Computed values

Calculations on gaseous BCl2(OtBu)⁻ (doublet, anion of: (tert-butoxy)dichloroborane) with ωB97X-D3(BJ) (remark: the ion is at best metastable) yield a ZPVE of 3.576 eV. Calculations on gaseous HCl⁺ (doublet, cation of: hydrogen chloride) with ωB97X-D3(BJ) yield a ZPVE of 0.168 eV and a harmonic vibrational frequency of 2706 cm^-1.